DFT results

Al2WO6 (space group P-31m); r²SCANh; magnetic moment 0.00 μB/atom
MnSnO4 (space group P2/c); r²SCAN+U+rVV10; magnetic moment 0.00 μB/atom
α-MnMoO4-type CrVO4; r²SCAN+U; magnetic moment 0.00 μB/atom
CoO (space group Cccm); HSE06; magnetic moment 0.00 μB/atom